formula, space group, theory, result
Ba3Pt2Au3, Cmcm, r2SCAN, states at the Fermi level per eV per atom of its element (Ba 5d) 0.21; states at the Fermi level per eV per atom of its element (Pt 5d) 0.14; states at the Fermi level per eV per atom of its element (Au 5d) 0.055
Cu2PuS3, P21/m, r2SCAN+rVV10, states at the Fermi level per eV per atom of its element (Cu 3d) 0.059; states at the Fermi level per eV per atom of its element (Pu 6d) 0.049; states at the Fermi level per eV per atom of its element (Pu 5f) 1.46; states at the Fermi level per eV per atom of its element (S 3p) 0.060
NbCrSi, Pnma, r2SCAN, states at the Fermi level per eV per atom of its element (Nb 4d) 0.34; states at the Fermi level per eV per atom of its element (Cr 3d) 0.31; states at the Fermi level per eV per atom of its element (Si 3p) 0.053
Y4InAl3, P4/mmm, r2SCAN, states at the Fermi level per eV per atom of its element (Y 4d) 0.44; states at the Fermi level per eV per atom of its element (In 5s) 0.046; states at the Fermi level per eV per atom of its element (In 5p) 0.16; states at the Fermi level per eV per atom of its element (Al 3p) 0.12
Y2CoNiGa4, Amm2, r2SCAN, states at the Fermi level per eV per atom of its element (Y 4d) 0.65; states at the Fermi level per eV per atom of its element (Co 3d) 1.09; states at the Fermi level per eV per atom of its element (Ni 3d) 0.35; states at the Fermi level per eV per atom of its element (Ga 4s) 0.025; states at the Fermi level per eV per atom of its element (Ga 4p) 0.30
YRu4Sb12, Im-3, r2SCAN, states at the Fermi level per eV per atom of its element (Y 4d) 0.21; states at the Fermi level per eV per atom of its element (Ru 4d) 0.67; states at the Fermi level per eV per atom of its element (Sb 5s) 0.013; states at the Fermi level per eV per atom of its element (Sb 5p) 0.50
YRh3, R-3m, r2SCAN, states at the Fermi level per eV per atom of its element (Y 4d) 0.31; states at the Fermi level per eV per atom of its element (Rh 4d) 1.00
BaAu2Si, I-42d, r2SCAN, states at the Fermi level per eV per atom of its element (Ba 5d) 0.093; states at the Fermi level per eV per atom of its element (Au 5d) 0.016; states at the Fermi level per eV per atom of its element (Si 3p) 0.11
V6PdPt, Pm-3, r2SCAN, states at the Fermi level per eV per atom of its element (V 3d) 1.06; states at the Fermi level per eV per atom of its element (Pd 4d) 0.41; states at the Fermi level per eV per atom of its element (Pt 5d) 0.33
ZrRhP, Pnma, r2SCAN, states at the Fermi level per eV per atom of its element (Zr 4d) 0.096; states at the Fermi level per eV per atom of its element (Rh 4d) 0.097; states at the Fermi level per eV per atom of its element (P 3p) 0.027
Cu5Au6As, Immm, r2SCAN, states at the Fermi level per eV per atom of its element (Cu 3d) 0.11; states at the Fermi level per eV per atom of its element (Au 5d) 0.086; states at the Fermi level per eV per atom of its element (As 4s) 0.044; states at the Fermi level per eV per atom of its element (As 4p) 0.54
Sr2RhSb2, C2/m, r2SCAN+rVV10, states at the Fermi level per eV per atom of its element (Sr 4d) 0.39; states at the Fermi level per eV per atom of its element (Rh 4d) 0.91; states at the Fermi level per eV per atom of its element (Sb 5s) 0.028; states at the Fermi level per eV per atom of its element (Sb 5p) 0.56
Zr3Mn8Al, P3m1, r2SCAN, states at the Fermi level per eV per atom of its element (Zr 4d) 0.69; states at the Fermi level per eV per atom of its element (Mn 3d) 0.51; states at the Fermi level per eV per atom of its element (Al 3p) 0.26
CoPd2Se2, Ibam, r2SCAN, states at the Fermi level per eV per atom of its element (Co 3d) 0.88; states at the Fermi level per eV per atom of its element (Pd 4d) 0.33; states at the Fermi level per eV per atom of its element (Se 4p) 0.33
Ac2VN3, C2/c, r2SCAN, states at the Fermi level per eV per atom of its element (Ac 6d) 0.49; states at the Fermi level per eV per atom of its element (Ac 5f) 0.10; states at the Fermi level per eV per atom of its element (V 3d) 1.02; states at the Fermi level per eV per atom of its element (N 2p) 0.11
Hf2NbTe2, I4/mmm, r2SCAN+rVV10, states at the Fermi level per eV per atom of its element (Hf 5d) 0.52; states at the Fermi level per eV per atom of its element (Nb 4d) 0.72; states at the Fermi level per eV per atom of its element (Te 5s) 0.011; states at the Fermi level per eV per atom of its element (Te 5p) 0.13